Simulation summary

| Compound | Space group | Theory | Average hole effective mass [m₀] | Conduction-band density of states effective mass [m₀] | Electron effective mass in the lightest direction [m₀] | Largest principal value of the conduction-band effective mass tensor [m₀] | Energy of the next band above the CBM at the same k-point, relative to the CBM [eV] | Hole density-of-states effective mass [m₀] |
|---|---|---|---|---|---|---|---|---|
| rhombohedral ordered Ba0.5Sr0.5S | R-3m | a calculation of effective masses (r2SCAN on HSE06's structure, without spin-orbit coupling) | 0.98 | 1.07 | 0.44 | 0.45 | 3.29 | 1.69 |